First-principles data

CH3CH2I adsorbed on Ir(111) precovered with 1.9 (Cp) per nm², 1.61 nm² cell by RPBE//rev-vdW-DF2 (remark: the same calculation in rev-vdW-DF2 missed its lab check on clean surfaces; the layer has a lower arrangement that the search missed) => adsorption energy (negative if bound) 0.17 eV